With DFT-HSE06, we obtain for an orthorhombic Mg2ZnO3(010) slab (#65) (film 12.7 angstroms in thickness) a CBM depth below vacuum of 2.06 eV.
Calculations on a trigonal Li2CeN2(10-11) slab (#164) (film 8.0 angstroms in thickness) with DFT-PBEsol yield a CBM depth below vacuum of 1.94 eV.
With DFT-r2SCAN, we obtain for a triclinic BaSiTe3(100) slab (#2) (film 16.9 angstroms in thickness) a CBM depth below vacuum of 3.42 eV.
With r2SCAN+D3(BJ)-ATM, we obtain for a monoclinic Ga2AlAsSe3(010) slab (#8) (film 5.8 angstroms in thickness) (remark: doubtful: the cell's symmetry or starting geometry may have kept it from a lower structure) a CBM depth below vacuum of 4.35 eV.
With DFT-HSE06, we obtain for the (11-20) surface of RbTlI2 (R3m) (14.7 Å film) a CBM depth below vacuum of 1.97 eV.
With HSEsol, we obtain for a trigonal RbLiPbCl6(11-20) slab (#149) (film 13.2 angstroms in thickness) a CBM depth below vacuum of 5.99 eV.
With r2SCAN+rVV10, we obtain for a monoclinic BeTlBr3(001) slab (#12) (film 16.3 angstroms in thickness) a CBM depth below vacuum of 2.91 eV.
Calculations on a monoclinic ordered In0.4Al0.6P(100) slab (#5) (film 13.3 angstroms in thickness) with DFT-PBEsol yield a CBM depth below vacuum of 3.60 eV.
Calculations on a monoclinic CaWO4(010) slab (#13) (film 11.5 angstroms in thickness) with DFT-PBEsol yield a CBM depth below vacuum of 3.65 eV.
With DFT-PBEsol, we obtain for a tetragonal Ba2MgS2I2(100) slab (#139) (film 9.9 angstroms in thickness) a CBM depth below vacuum of 2.47 eV.
With DFT-HSE06, we obtain for a (010) thin film of Fe2PVO7 (~8 Å slab cut parallel to {11-20} of the hexagonal parent structure, with S occupying the outermost O sites) a CBM depth below vacuum of 4.83 eV.
With DFT-PBEsol, we obtain for a rhombohedral PdZnF6(11-20) slab (#148) (film 5.0 angstroms in thickness) a CBM depth below vacuum of 7.15 eV.
Calculations on a sheet of PdTeI2 with vdW-DF3-opt1 yield a CBM depth below vacuum of 5.49 eV.
Calculations on a rhombohedral In2Al2BAs5(11-20) slab (#160) (film 6.0 angstroms in thickness) with DFT-PBEsol yield a CBM depth below vacuum of 4.58 eV.
With DFT (LDA), we obtain for an orthorhombic Rb2TeSe2(110) slab (#36) (film 12.7 angstroms in thickness) a CBM depth below vacuum of 2.83 eV.
Calculations on a tetragonal Au2ZnAt4(101) slab (#121) (film 11.4 angstroms in thickness) with HSEsol yield a CBM depth below vacuum of 3.91 eV.
With DFT (LDA), we obtain for a (11-20) film of RbScS2 (about 10 Å thick) a CBM depth below vacuum of 2.92 eV.
With DFT-PBEsol, we obtain for a tetragonal ordered AgIn0.5Ga0.5Te2(100) slab (#121) (film 9.4 angstroms in thickness) a CBM depth below vacuum of 4.15 eV.
Calculations on the (100) surface of CdZn4S3Se2 (I-4m2) (3.9 Å film) with DFT-HSE06 yield a CBM depth below vacuum of 3.01 eV.
Calculations on the (11-20) surface of BaSiF6 (R-3m) (3.6 Å film) with DFT-r2SCAN yield a CBM depth below vacuum of 1.41 eV.
With SG4, we obtain for a monoclinic Bi2Si2O7(110) slab (#12) (film 16.7 angstroms in thickness) a CBM depth below vacuum of 3.62 eV.
Calculations on the (100) surface of Cd4HgSeTe4 (Imm2) (9.1 Å film) with mTASK yield a CBM depth below vacuum of 3.26 eV.
With DFT-r2SCAN, we obtain for a trigonal Rb2NaRhCl6(10-10) slab (#164) (film 12.0 angstroms in thickness) a CBM depth below vacuum of 3.46 eV.
With DFT-PBEsol, we obtain for the (110) surface of Rb2KRhF6 (Fm-3m) (6.3 Å film) a CBM depth below vacuum of 2.17 eV.